DFT results

| formula | symmetry | system | method | mean density of states in a window of roughly ±0.4 eV centred on EF [states/eV per atom] |
|---|---|---|---|---|
| Nb3Pd2 | I4/mmm | neutral B interstitial, 25-atom cell | optB88-vdW | 0.730 |
| Ga3NAsSb | Cm, no. 8 | neutral N interstitial (N_i), supercell size: 36 atoms | DFT (r2SCAN) | 0.118 |